Calculated properties

Task: estimate the r2SCAN+rVV10 result for orthorhombic TaIrTe4 [Pmn2_1].
Answer: formation energy -0.4 eV per atom